GLLB-SC predicts that As2S3 (Pnma, No. 62) (remark: doubtful) has a hole effective mass (harmonic mean over directions) of 0.917 mₑ. GLLB-SC predicts that a free-standing 2D crystal of SnO (Pmn21, No. 31) (number of layers: 3) (remark: doubtful) has a hole effective mass (harmonic mean over directions) of 3.146 mₑ. rev-vdW-DF2 gives MgP2SnS6 (C2) a hole effective mass (harmonic mean over directions) of 0.952 mₑ. LDA predicts that ordered W0.75Mo0.25S2 (Imm2, No. 44) has a hole effective mass (harmonic mean over directions) of 0.664 mₑ.